DFT results

According to DFT (r2SCAN), an orthorhombic SrIrIn2(001) slab (Cmcm) has a vacuum work function of 3.8 eV.

At the r2SCAN+rVV10 level, a hexagonal TlSc3N2(10-10) slab (P6_3/mmc) shows a vacuum work function of 3.2 eV.